We ran PBEsol on CdHg₂SeTe₂ (P3m1) and found that its C44 is 11.93 GPa, its Poisson's ratio (Hill) is 0.358, its longitudinal sound velocity v_l (polycrystalline) is 2.943 km/s, its transverse sound velocity v_t of the polycrystalline aggregate is 1.382 km/s and its θ_D^el is 145.0 K.
We ran PET-OMat-S (machine-learned potential) on AlWCo₆ (P4/mmm) and found that its C44 is 152.5 GPa, its Poisson's ratio (Hill) is 0.276, its longitudinal sound velocity v_l (polycrystalline) is 5.656 km/s, its transverse sound velocity v_t of the polycrystalline aggregate is 3.147 km/s and its θ_D^el is 463.4 K.